Q: What does HSE06 hybrid DFT give for triclinic ZrSnPt2Se8 (P1)?
A: The calculated band gap is 1.09 eV.

Task: estimate the HSE12s result for orthorhombic Ni6AgAl2 (Fmmm).
Answer: calculated band gap 0.00 eV

Task: estimate the rev-vdW-DF2 result for trigonal ZrTe2O6 (P-3m1).
Answer: calculated band gap 3.40 eV

Q: What does HSE06 hybrid DFT give for CoPtIr2Ge2Si6 (Pm) (-2% biaxial strain in the (001) plane)?
A: The calculated band gap is 0.00 eV.

Task: estimate the DFT (PBEsol) result for hexagonal Ba3Mg3In2Ga (P-62m) (+2% (11-20) biaxial strain).
Answer: calculated band gap 0.00 eV

Q: What does r2SCAN meta-GGA give for Sr4CuAuAs2 (P4/mmm) (P4/mmm order with 100% unlike pairs)?
A: The calculated band gap is 0.36 eV.

Task: estimate the r2SCAN meta-GGA result for tetragonal ScPt2Hg (P4/mmm).
Answer: calculated band gap 0.00 eV

Task: estimate the HSE03 result for rhombohedral InGa3BAs5 (R3m).
Answer: calculated band gap 0.00 eV

Task: estimate the HSE06+D3(BJ) result for trigonal W2VSe4Te2 (P3m1) (-3% (0001) biaxial strain).
Answer: calculated band gap 0.00 eV

Q: What does vdW-DF3-opt2 give for B2 CoGa (Pm-3m) (at 10 GPa)?
A: The calculated band gap is 0.00 eV.

Task: estimate the HISS result for hexagonal GdPdGe (P-62m).
Answer: calculated band gap 0.00 eV

Q: What does r2SCAN+SOC give for HfZr2CoNi2Al3 (Amm2) (+2% biaxial strain in the (001) plane, other dimensions held)?
A: The calculated band gap is 0.00 eV.

Q: What does HSE06@PBE give for hexagonal MoSTe (P6_3mc)?
A: The calculated band gap is 0.88 eV.

Task: estimate the DFT (PBEsol) result for tetragonal Sr4Au3Sb (I4/mmm).
Answer: calculated band gap 0.00 eV

Q: What does HSE06+D3(BJ) give for tetragonal NdOI (P4/nmm) (in the NdOAt lattice)?
A: The calculated band gap is 3.46 eV.

Task: estimate the HSE06 hybrid DFT result for RbK3I4 (Cmmm) (on the lattice of RbTl3I4).
Answer: calculated band gap 4.87 eV

Task: estimate the DFT-LDA result for monoclinic WAs2 (C2/m) (+1.6% (001) biaxial strain).
Answer: calculated band gap 0.00 eV

Q: What does PBEsol+SOC give for Ca2Ni3 (P-3m1) (on the lattice of Sr2Ni3)?
A: The calculated band gap is 0.00 eV.

Q: What does HSE12s give for trigonal NbMo2Se2Te4 (P3m1)?
A: The calculated band gap is 0.00 eV.

Q: What does HSE06 hybrid DFT give for double perovskite Sr2CrSbO6 (C2/m) (parallel spin configuration)?
A: The calculated band gap is 2.99 eV.

Q: What does GW (G₀W₀@r2SCAN) give for trigonal MoCl6 (P-31m)?
A: The calculated band gap is 2.57 eV.

Q: What does rVV10 give for C6H6BrN (P21/m) (at 3 GPa)?
A: The calculated band gap is 3.38 eV.

Task: estimate the HSE06 hybrid DFT result for monoclinic PtAgRu6 (P2/m).
Answer: calculated band gap 0.00 eV

Task: estimate the GW (G₀W₀@r2SCAN) result for monoclinic Bi2Sb4SeTe8 (Cm) (+1.2% (001) biaxial strain).
Answer: calculated band gap 0.49 eV

Q: What does HSE06 hybrid DFT give for tetragonal CsRb3S2 (P-4m2)?
A: The calculated band gap is 2.79 eV.

Task: estimate the HSE06 hybrid DFT result for monoclinic AlInB8P6Sb4 (Pm) (uniaxially strained by +1% along [010]).
Answer: calculated band gap 0.84 eV

Task: estimate the SOGGA result for hexagonal Ti5Pb3 (P6_3/mcm) (in the Ti5Sn3 lattice).
Answer: calculated band gap 0.00 eV

Q: What does HSE06 hybrid DFT give for tetragonal MgCd4O5 (I4/m) (uniaxially strained by -2% along [100])?
A: The calculated band gap is 1.31 eV.

Task: estimate the r2SCAN50 result for Hf3PtS2Se6 (P2/m) (-1% uniaxial strain along [010]).
Answer: calculated band gap 3.06 eV

Task: estimate the r2SCAN meta-GGA result for Ca2Ir3As4 (P4mm) (on the lattice of Ca2Co3As4).
Answer: calculated band gap 0.00 eV

Q: What does HLE17 give for trigonal GaAl3SbAs3 (P3m1) (+2.4% biaxial strain in (0001), no Poisson relaxation)?
A: The calculated band gap is 0.19 eV.

Q: What does DFT (PBEsol) give for keatite (SiO2) (sheared by +1.2% between the [001] and [110] axes)?
A: The calculated band gap is 5.61 eV.
In the lab, unstrained SiO2 (phase not stated) shows a band gap of 9.0 eV (300 K).